Simulation summary

compound, symmetry, method, result
C20H15FN2O2, P-1, r2SCAN with spin–orbit coupling, r2SCAN Eg w/ SOC 2.94 eV
La₅MgGa₄, P4/mmm, DFT (r2SCAN), imaginary dielectric function ε2 (interband only) at 3 eV 9.7; imaginary dielectric function ε2 (interband only) at 5 eV 6.4
NdNiGa₂, Cmmm, DFT (r2SCAN), Ga 4p PDOS per atom integrated over occupied states 2.3; normalized first moment of the occupied Ga 4p projected density of states about EF -2.53 eV
NbFeRu₂, Fm3̄m, DFT (r2SCAN), formation energy -0.23 eV/atom